Compound  Case  Functional  Remark  Result
hydroxylated (001) face of monoclinic-phase HfO$_{2}$ with bridge-bonded OH at an areal density of 7.6 nm⁻²  band of the bend of OH bonded to two Hf (the lower in wavenumber of 2 such; 3 modes per cell) at the reacting site before the step O-H* + O-MoO2Cl* → (O)2MoO2* + HCl (earlier: MoO2Cl2 binds at O-H and loses Cl as HCl), 1.1 nm² per periodic cell  rev-vdW-DF2  such values missed their lab check in r2SCAN+rVV10  harmonic wavenumber (intensity-weighted mean) 764 cm-1
sublimation Mg2(C9H20NSi)4(s) → Mg2(C9H20NSi)4(g) (C9H20NSi has SMILES C[Si](C)(C)[N-]C1CCCCC1)  1 formula unit per primitive cell of the P$\bar{1}$ molecular crystal  r²SCAN+rVV10//rev-vdW-DF2  the same calculation in rev-vdW-DF2 missed its lab check on differences between like compounds  static sublimation energy (no vibrations) 211.0 kJ/mol; sublimation enthalpy at 298 K 210.4 kJ/mol